r²SCAN+rVV10 gives the etch step *GaCl + Cl2(g) → *GaCl-Cl + Cl (on 1 P), where Cl is shared with Ga (Cl2 splitting its Cl-Cl bond; once the site has reacted with 1 Cl2) on bare (110)-oriented GaP substrate (simulation cell of 1.25 nm²) a r(Ga–Cl) (newly formed bond, product) of 2.34 angstrom.